Cu2SnGeO6 (space group R3), on the lattice of Cd2SnGeO6 by DFT (PBE) -> average nearest-neighbour interatomic distance 2.023 Å, mean first-shell distance ⟨R⟩ for the Cu site 2.200 Å